Compound & Case & Method & Result \\
\hline
gaseous RhCp(vtms)(CO)⁺ & doublet, cation of: carbonyl(cyclopentadienyl)(vinyltrimethylsilane)rhodium & ωB97X-D3(BJ) & minimum center–ligand bond length r(Rh–C) 1.927 Å; largest Rh–C separation between centre and ligand 2.275 Å; angle at Rh between C and the center of the Cp ring 128 °; C-Rh-vtms angle 97 degrees; Cp-Rh-vtms angle 130 degrees \\
gaseous RhCp(CO)(thf)⁻ & doublet, in loosely held pieces, anion of: carbonyl(cyclopentadienyl)(tetrahydrofuran)rhodium & ωB97X-D3(BJ) & d_min(Rh–C) 1.800 Å \\